Calculated properties

When Ti3VO8 (space group No. 21) is calculated with HSE06 (remark: doubtful: it includes the strain energy of another functional's geometry), the enthalpy of mixing ΔH_mix from the I41/amd end members TiO2 and VO2 is 4.082 meV per atom.